DFT results

Task: estimate the DFT (r2SCAN) result for TiNbO3 (#148).
Answer: density 5.71 g cm⁻³, decomposition energy ΔE_d (compound minus competing phases) 123 meV atom⁻¹, crystal binding energy relative to isolated atoms 6.72 eV per atom and DOS(E_F) 0.14 per eV per atom

Task: estimate the DFT (r2SCAN) result for the (100) surface of Cu3Ga4Se8 (Pm).
Answer: r2SCAN molecular adsorption energy of H2O -0.43 eV

Q: What does r2SCAN, from the Fermi surface give for Ti3Ni12Al (#229)?
A: The ⟨ħω_p⟩ is 2.53 eV.

Q: What does DFT (r2SCAN) give for Mg3MoO6 (#148)?
A: The theoretical smallest direct gap is 2.92 eV.

Task: estimate the DFT (r2SCAN) result for the ZrIrSi (101) surface (#62).
Answer: surface energy per unit area 2.18 J/m²

Q: What does DFT (r2SCAN) give for Cu8Sn (#139)?
A: The G-modulus is 43 GPa and the E-modulus is 117 GPa.

Task: estimate the DFT (r2SCAN) result for ZnGa5HfN7 (Cm).
Answer: density 6.84 g cm⁻³, decomposition energy ΔE_d (compound minus competing phases) 74 meV atom⁻¹ and crystal binding energy relative to isolated atoms 4.70 eV per atom

Task: estimate the DFT (r2SCAN) result for MgGa2SiN4 (#121).
Answer: magnetic moment per atom 0.00 μ_B/atom

Q: What does DFT (r2SCAN) give for thortveitite-type scandium digermanate?
A: The density is 4.20 g cm⁻³, the decomposition energy ΔE_d (compound minus competing phases) is 11 meV atom⁻¹ and the crystal binding energy relative to isolated atoms is 6.01 eV per atom.

Task: estimate the r2SCAN+U result for NbWO5 (#62).
Answer: density 6.11 g cm⁻³ and decomposition energy ΔE_d (compound minus competing phases) 24 meV atom⁻¹

Task: estimate the r2SCAN+U result for Mg2FeTa2O8 (#15) (remark: the magnetic order is undecided).
Answer: site magnetic moment (max.) 3.44 μB, magnetization 0.32 T and energy by which FM order is favored over the best competing order -1 meV per magnetic atom

Q: What does DFT (r2SCAN) give for the (10-10) surface plane of calcium gallogermanate (Ca3Ga2Ge4O14) (#150) (remark: perhaps lowered by a distortion)?
A: The surface energy per unit area is 1.28 J/m².

Q: What does DFT (r2SCAN) give for ordered CdTe0.5S0.5 (#26)?
A: The bulk modulus B_0 is 48 GPa.

Task: estimate the hybrid DFT (HSE06) result for Ba2In5As5 (Pnma).
Answer: theoretical smallest direct gap 0.60 eV

Q: What does RPBE give for the WSi (001) surface (#129) (slab: large)?
A: The E_ads(H) from RPBE is -0.42 eV.

Q: What does r2SCANh give for CuMg2AlSe4 (#121)?
A: The V/N is 23.8 Å^3/atom.